Computed values

formula; case; theory; remark; result
Hf0.5Zr0.5O2 (polar orthorhombic Pca2₁) doped with Gd on 6.25% of the cation sublattice and charge-balanced by vacancies on 1.56% of O sites; (111)-oriented film at -3% epitaxial strain, biaxial, one Hf15Zr15Gd2O63 special quasirandom structure, uniform switching through the t-phase; DFT (PBEsol); not checked against measurements; "ferroelectric switching barrier 36.0 meV per formula unit; energy offset of the reversed-polarization state from the starting state, without dopant migration 25.8 meV per formula unit; spontaneous polarization P_s (half the switched charge along c) 52.0 μC/cm²"
interstitial O in amorphous In-Zn oxide (In:Zn = 5:1); at a site where it rests at charge 0 as a peroxide ion, with O bonded to In at 2.31 Å, In at 2.36 Å, In at 2.42 Å, and O bonded to Zn at 2.06 Å, In at 2.20 Å, In at 2.39 Å, Fermi level at the conduction band minimum, against ½O2; r2SCAN meta-GGA; "a learned potential made the glass; not checked against measurements, and a related check on crystals missed; a single hole may be bound too weakly; one site in one model; a lower form of another sort isn't counted"; E_form, charge state -1 0.54 eV